compound	case	method	remark	core-level Zr 3d5/2 binding-energy shift (relative to the substrate's own line) [eV]	initial-state part of the Zr 3d5/2 shift (relative to the substrate's own line) [eV]	final-state (screening) part of the Zr 3d5/2 shift (relative to the substrate's own line) [eV]
clean monoclinic ZrO2(-111) surface	surface Zr atom (bonded to 5 O, and to F of the adsorbate; 0.7 Å below the adsorbate-free surface's top heavy atom) beside the adsorbed product of the step WF5* → WF4* + F* (earlier: WF6 dissociates at its bond to F), 0.75 nm⁻² coverage	r²SCAN ΔSCF on r²SCAN+rVV10 geometries	its lab check passed, but had no case like this; the product may have lower forms; less sure for a transition metal in a compound	0.00	-0.23	0.23